Simulation summary

## AgCu4 in P4/nmm, (001) surface, 17.1 Å film
hybrid DFT (HSE06) results
calculated energy gap: 0.00 eV

## delafossite YCuO2 in R-3m
DFT-PBEsol results
calculated energy gap: 2.59 eV
experiment: YCuO2 (phase not stated): optical gap = 3.5 eV

## Ag3MnF7 in Cm, (010) surface, 7.1 Å film
PBEsol+DMFT results
largest long-lived d-shell local moment in the paramagnetic state: 2.958 μB
largest instantaneous d-shell magnetic moment: 3.080 μB

## Ti2Ta4Nb in P-1
DFT (r2SCAN) results
lattice parameter a: 2.848 Å
unit cell dimension b: 7.131 Å
lattice parameter c: 7.182 Å